| Compound | Case | Theory | Remark | Result |
|---|---|---|---|---|
| bare Si(100) p(2×2) surface with tilted dimers | Cl atom (in Cl3Si; bonded to Si; one of 3 alike) of reacted SiCl4 (split into Cl3Si (on Si) and Cl (on Si)), at a coverage of 0.85/nm² | r2SCAN ΔSCF on r2SCAN+rVV10 geometries | not checked against measurements; other products may be lower | Cl 2p3/2 core-level shift (CLS) from the line of Cl bound to Si in gas-phase SiCl$_{4}$ -1.88 eV; initial-state contribution to the Cl 2p3/2 core-level shift relative to Cl bonded to Si in gas-phase SiCl$_{4}$ -0.16 eV; core-hole screening part of the Cl 2p3/2 CLS relative to Cl bonded to Si in an isolated SiCl$_{4}$ molecule -1.72 eV |
| (111)-oriented TiN with O on every N site of the next growth layer and H attached to one of every three such O atoms | Cl atom (bonded to Ti of the surface) of adsorbed atomic Cl, at a coverage of 1.08/nm² | RPBE ΔSCF on r2SCAN+rVV10 geometries | not checked against measurements; an idealized termination; a bond of the surface opens; the hole is probably overscreened in this small cell | Cl 2p3/2 XPS chemical shift referenced to Cl bonded to H in the free HCl molecule after addition of the adsorbate-free surface's work function -4.74 eV |
| beta-Si$_{3}$N$_{4}$ (0001) (clean surface) | Cl atom (bonded to Al, and to Si of the surface) of intact adsorbed AlMe2Cl, at a coverage of 0.67/nm² | HSE06 ΔSCF on r2SCAN+rVV10 geometries | not checked against measurements; the surface is metastable, as it has a lower form; at best metastable, as a reacted form is lower | core-level Cl 2p3/2 binding-energy shift (relative to Cl bonded to Al in gaseous AlMe2Cl) 1.14 eV |
| adsorbate-free Mo (110) facet | Cl atom (in Cl3Hf; bonded to Hf, and to Mo of the surface; one of 2 alike) of the adsorbed product of the step HfCl4 → HfCl3* + Cl*, at a coverage of 0.89/nm² | RPBE ΔSCF on r2SCAN+rVV10 geometries | not checked against measurements; the product may have lower forms | Cl 2p3/2 XPS chemical shift referenced to Cl bonded to Hf in the free HfCl$_{4}$ molecule after addition of the adsorbate-free surface's work function -2.35 eV |
| dried amorphous SiO2, with strained, exposed Si and 1.4 free OH per nm² | Cl atom (in Cl3Hf; bonded to Hf; one of 3 alike) of reacted HfCl4 (split into Cl3Hf (on O) and Cl (on Si)), coverage 0.69 per nm² | r2SCAN ΔSCF on r2SCAN+rVV10 geometries | not checked against measurements; one small patch, and a learned potential made the glass; the surface is metastable, as it has a lower form; other products may be lower | Cl 2p3/2 core-level shift (CLS) from the line of Cl bound to Hf in gas-phase HfCl$_{4}$ -0.74 eV; initial-state contribution to the Cl 2p3/2 core-level shift relative to Cl bonded to Hf in gas-phase HfCl$_{4}$ -0.15 eV; core-hole screening part of the Cl 2p3/2 CLS relative to Cl bonded to Hf in an isolated HfCl$_{4}$ molecule -0.59 eV |
| bare Co(0001) | Cl atom (bonded to Hf, and to Co of the surface; one of 2 alike) of intact adsorbed HfCl4, coverage 1.19 per nm² | r2SCAN ΔSCF on r2SCAN+rVV10 geometries | not checked against measurements | Cl 2p3/2 XPS chemical shift referenced to Cl bonded to Hf in the free HfCl$_{4}$ molecule after addition of the adsorbate-free surface's work function -2.56 eV; initial-state contribution to the Cl 2p3/2 core-level shift relative to Cl bonded to Hf in gas-phase HfCl$_{4}$, with the work function of the adsorbate-free surface added -0.06 eV; screening term in ΔE$_{B}$(Cl 2p3/2) relative to Hf-bound Cl in HfCl$_{4}$(g), with the adsorbate-free work function φ added to the Fermi-referenced E$_{B}$ -2.50 eV |
| OH-terminated m-HfO$_{2}$($\bar{1}$11) (terminal OH: 2.3 nm⁻², bridging OH: 2.3 nm⁻²) | Cl atom (bonded to Si, and to Hf of the surface; Cl-Si 2.32 Å, Cl-surface Hf 2.68 Å) of intact adsorbed Si(nPr)Cl3, at a coverage of 0.76/nm² | PBEsol ΔSCF on r2SCAN+rVV10 geometries | not checked against measurements; at best metastable, as a reacted form is lower | core-level Cl 2p3/2 binding-energy shift (relative to Cl bonded to Si in gaseous Si(nPr)Cl3) -2.21 eV |
| adsorbate-free Cu (111) facet | Cl atom (bonded to 3 Cu of the surface) of reacted Al2Cl6 (split into Al2Cl5 (on Cu) and Cl (on Cu)), at a coverage of 1.14/nm² | PBEsol ΔSCF on r2SCAN+rVV10 geometries | not checked against measurements; other products may be lower | XPS chemical shift of Cl 2p3/2 vs. Cl bonded to 2 Al in Al$_{2}$Cl$_{6}$(g) (adsorbate-free surface work function added) -4.21 eV |
| clean NiAl(110) | Cl atom (bonded to Al and 2 Ni of the surface) of reacted SiMeCl3 (split into CH3Cl2Si (on Ni) and Cl (on Al and Ni)), at a coverage of 1.08/nm² | r2SCAN ΔSCF on r2SCAN+rVV10 geometries | not checked against measurements; other products may be lower | core-level Cl 2p3/2 binding-energy shift (relative to Cl bonded to Si in gaseous SiMeCl3, after adding the adsorbate-free surface's work function) -2.55 eV; initial-state part of the Cl 2p3/2 shift (relative to Cl bonded to Si in gaseous SiMeCl3, after adding the adsorbate-free surface's work function) 0.73 eV; final-state (screening) part of the Cl 2p3/2 shift (relative to Cl bonded to Si in gaseous SiMeCl3, after adding the adsorbate-free surface's work function) -3.28 eV |
| bare Ir(111) | Cl atom (in Cl3Si; bonded to Si; one of 2 alike) of reacted Si2Cl6 (split into Cl2Si (on Ir), Cl3Si (on Ir) and Cl (on Ir)), coverage 0.98 per nm² | r2SCAN ΔSCF on r2SCAN+rVV10 geometries | not checked against measurements; other products may be lower | Cl 2p3/2 XPS chemical shift referenced to Cl bonded to Si in the free Si$_{2}$Cl$_{6}$ molecule after addition of the adsorbate-free surface's work function -2.01 eV; initial-state contribution to the Cl 2p3/2 core-level shift relative to Cl bonded to Si in gas-phase Si$_{2}$Cl$_{6}$, with the work function of the adsorbate-free surface added -0.10 eV; screening term in ΔE$_{B}$(Cl 2p3/2) relative to Si-bound Cl in Si$_{2}$Cl$_{6}$(g), with the adsorbate-free work function φ added to the Fermi-referenced E$_{B}$ -1.91 eV |
| adsorbate-free Ru (0001) facet | Cl atom (in Cl3Mo; bonded to Mo, and to 2 Ru of the surface) of the adsorbed product of the step MoCl4* → MoCl3* + Cl* (earlier: MoCl5 dissociates at its bond to Cl), at a coverage of 0.99/nm² | PBEsol ΔSCF on r2SCAN+rVV10 geometries | not checked against measurements; the product may have lower forms | Cl 2p3/2 XPS chemical shift referenced to Cl bonded to H in the free HCl molecule after addition of the adsorbate-free surface's work function -3.40 eV |
| bare Al(111) | Cl atom (bonded to Al of the surface) of reacted SiH2Cl2 (split into ClH2Si (on Al) and Cl (on Al)), coverage 0.91 per nm² | PBEsol ΔSCF on r2SCAN+rVV10 geometries | not checked against measurements; other products may be lower | Cl 2p3/2 XPS chemical shift referenced to Cl bonded to Si in the free SiH$_{2}$Cl$_{2}$ molecule after addition of the adsorbate-free surface's work function -4.00 eV |
| bare Rh(111) | Cl atom (in Cl2Si; bonded to Si; one of 2 alike) of reacted Si2Cl6 (split into 2 × Cl2Si (on Rh) and 2 × Cl (on Rh)), coverage 1.01 per nm² | r2SCAN ΔSCF on r2SCAN+rVV10 geometries | not checked against measurements; other products may be lower | Cl 2p3/2 XPS chemical shift referenced to Cl bonded to Si in the free Si$_{2}$Cl$_{6}$ molecule after addition of the adsorbate-free surface's work function -2.42 eV; initial-state contribution to the Cl 2p3/2 core-level shift relative to Cl bonded to Si in gas-phase Si$_{2}$Cl$_{6}$, with the work function of the adsorbate-free surface added -0.25 eV; screening term in ΔE$_{B}$(Cl 2p3/2) relative to Si-bound Cl in Si$_{2}$Cl$_{6}$(g), with the adsorbate-free work function φ added to the Fermi-referenced E$_{B}$ -2.17 eV |
| bare C54-TiSi2(001) | Cl atom (bonded to Si; Cl-Si 2.09 Å) of intact adsorbed Si2Cl6, coverage 0.64 per nm² | RPBE ΔSCF on r2SCAN+rVV10 geometries | not checked against measurements; the thin slab distorts; the surface is metastable, as it has a lower form; partly dissociated, with a bond stretched by over 18%; at best metastable, as a reacted form is lower; a bond of the surface opens | Cl 2p3/2 XPS chemical shift referenced to Cl bonded to Si in the free Si$_{2}$Cl$_{6}$ molecule after addition of the adsorbate-free surface's work function -3.61 eV |
| bare RuAl(110) | Cl atom (bonded to Si; one of 2 alike) of intact adsorbed SiCl4, coverage 1.00 per nm² | r2SCAN ΔSCF on r2SCAN+rVV10 geometries | not checked against measurements; at best metastable, as a reacted form is lower; a charge-transfer final state, so the main line may lie higher | Cl 2p3/2 XPS chemical shift referenced to Cl bonded to Si in the free SiCl$_{4}$ molecule after addition of the adsorbate-free surface's work function -1.09 eV; screening term in ΔE$_{B}$(Cl 2p3/2) relative to Si-bound Cl in SiCl$_{4}$(g), with the adsorbate-free work function φ added to the Fermi-referenced E$_{B}$ -1.96 eV |
| Al$_{2}$O$_{3}$ (amorphous, bare surface) | Cl atom (bonded to Hf, and to Al of the surface; one of 2 alike) of intact adsorbed HfCl4, at a coverage of 0.90/nm² | r2SCAN ΔSCF on r2SCAN+rVV10 geometries | not checked against measurements; one small patch, and a learned potential made the glass; at best metastable, as a reacted form is lower | Cl 2p3/2 core-level shift (CLS) from the line of Cl bound to Hf in gas-phase HfCl$_{4}$ -0.72 eV; initial-state contribution to the Cl 2p3/2 core-level shift relative to Cl bonded to Hf in gas-phase HfCl$_{4}$ 0.13 eV; core-hole screening part of the Cl 2p3/2 CLS relative to Cl bonded to Hf in an isolated HfCl$_{4}$ molecule -0.85 eV |
| OH/H-terminated AlN(10$\bar{1}$0) (one OH on each top-layer Al, one H on each top-layer N) | Cl atom (no bond to the surface; accepting an H bond from N, accepting 2 H bonds from O) of reacted HCl (split into Cl (with no bond to the surface) and H (on O)), at a coverage of 1.08/nm² | r2SCAN ΔSCF on r2SCAN+rVV10 geometries | not checked against measurements; the surface is metastable, as it has a lower form; other products may be lower | Cl 2p3/2 core-level shift (CLS) from the line of Cl bound to H in gas-phase HCl -4.78 eV; initial-state contribution to the Cl 2p3/2 core-level shift relative to Cl bonded to H in gas-phase HCl -2.39 eV; core-hole screening part of the Cl 2p3/2 CLS relative to Cl bonded to H in an isolated HCl molecule -2.39 eV |
| bare, unpassivated NiSi(010) (space group No. 62, Pnma setting, b shortest) | Cl atom (in ClH2Si; bonded to Si, and to Ni of the surface) of reacted SiH2Cl2 (split into ClH2Si (on Ni and Si) and Cl (on Si)), at a coverage of 0.89/nm² | RPBE ΔSCF on r2SCAN+rVV10 geometries | not checked against measurements; the thin slab distorts; the surface is metastable, as it has a lower form; other products may be lower | Cl 2p3/2 XPS chemical shift referenced to Cl bonded to Si in the free SiH$_{2}$Cl$_{2}$ molecule after addition of the adsorbate-free surface's work function -2.39 eV |
| bare Si0.5Ge0.5(100), with buckled dimers (p(2×2)) | Cl atom (in Cl2HSi; bonded to Si; one of 2 alike) of reacted SiHCl3 (split into Cl2HSi (on Ge) and Cl (on Si)), coverage 0.82 per nm² | HSE06 ΔSCF on r2SCAN+rVV10 geometries | not checked against measurements; one random arrangement of the alloy; other products may be lower | Cl 2p3/2 core-level shift (CLS) from the line of Cl bound to Si in gas-phase SiHCl$_{3}$ -1.92 eV |
| amorphous InGaZnO4 with 6.9 OH per nm² | Cl atom (in ClMoO2; bonded to Mo; accepting an H bond from O) of the adsorbed product of the step O-H* + MoO2Cl2 → O-MoO2Cl* + HCl, coverage 0.86 per nm² | HSE06 ΔSCF on r2SCAN+rVV10 geometries | not checked against measurements; one small patch, and a learned potential made the glass; the surface is metastable, as it has a lower form; the product may have lower forms | Cl 2p3/2 core-level shift (CLS) from the line of Cl bound to Mo in gas-phase MoO$_{2}$Cl$_{2}$ -2.13 eV |
| clean GaN(10$\bar{1}$0) | Cl atom (bonded to Ga of the surface) of the adsorbed product of the step HfCl4 → HfCl3* + Cl*, at a coverage of 1.01/nm² | PBEsol ΔSCF on r2SCAN+rVV10 geometries | not checked against measurements; the product may have lower forms | Cl 2p3/2 core-level shift (CLS) from the line of Cl bound to Hf in gas-phase HfCl$_{4}$ -2.99 eV |
| adsorbate-free W (110) facet | Cl atom (bonded to 3 W of the surface) of the adsorbed product of the step MoOCl4 → MoOCl3* + Cl*, at a coverage of 0.88/nm² | RPBE ΔSCF on r2SCAN+rVV10 geometries | not checked against measurements; not fully relaxed in its magnetic state; the product may have lower forms | Cl 2p3/2 XPS chemical shift referenced to Cl bonded to Mo in the free MoOCl$_{4}$ molecule after addition of the adsorbate-free surface's work function -1.40 eV |